Calculated properties

BiUTiO6 (P-31c, #163) | r²SCAN+U | saturation magnetisation μ_0M_s: 0.092 T
RbCuRhCl6 (C2, #5) | r²SCAN+U+rVV10 | saturation magnetisation μ_0M_s: 0.048 T
ZnNiMnO(PO4)2 (Pnma, #62) | r²SCAN+U | saturation magnetisation μ_0M_s: 0.073 T
Mg3NiPd12 (P4/mmm) | r²SCAN | saturation magnetisation μ_0M_s: 0.11 T | spin polarization P at the Fermi energy: -24 %
La2Al2Si (Cmcm, #63) | r²SCAN | saturation magnetisation μ_0M_s: 0.050 T | spin polarization P at the Fermi energy: 15 %
Bi6Zn2Ru8O27 (C2, #5) | r²SCAN | saturation magnetisation μ_0M_s: 0.001 T | spin polarization P at the Fermi energy: -55 %
Ti2AgAl (P4/mmm) | r²SCAN | saturation magnetisation μ_0M_s: 0.37 T | spin polarization P at the Fermi energy: 28 %
SrUBr6 (C2/c, #15) | r²SCAN+rVV10 | saturation magnetisation μ_0M_s: 0.077 T